initially bare Si(100), with buckled dimers (p(2×2)), after adding 10.2 Cl per nm², one impact of a neutral 5 eV H atom, incident along the normal, aimed at a point 0.1 Å from the highest Si atom, on a line that passes 1.85 Å from Cl 1.0 Å above the top and 0.10 Å from Si at the top, slab at 0 K, depths below the host's highest atom, negative above it
functional: r2SCAN molecular dynamics
remark: one trajectory, not a mean
kinetic energy of the slab (at 13.1 fs): 0.43 eV
kinetic energy of the slab (at 15.3 fs): 0.37 eV
kinetic energy of the slab (at 17.5 fs): 0.29 eV
kinetic energy of the slab (at 58.5 fs): 0.13 eV

bare Mo(110) slab, one impact of a neutral 50 eV Ar atom, incident angle 55° (0° = normal), undeflected path 1.28 Å from one Mo and 1.59 Å from a second, both in the top layer, sample at 0 K, depths referenced to the topmost host atom, negative outward
functional: r2SCAN molecular dynamics
remark: one trajectory, not a mean
kinetic energy of the slab (at 26 fs): 0.02 eV
kinetic energy of the slab (at 30.4 fs): 0.42 eV
kinetic energy of the slab (at 33.3 fs): 2.02 eV
kinetic energy of the slab (at 44.8 fs): 5.91 eV
kinetic energy of the slab (at 63.6 fs): 3.67 eV
kinetic energy of the slab (at 86.5 fs): 3.18 eV